DFT results

Calculations on Al on Zn's site in ZnSnSbAs (space group Cc) with HSE06 yield a transition level above valence band (+1/0) of 0.51 eV and a transition level below conduction band (+1/0) of 0.00 eV.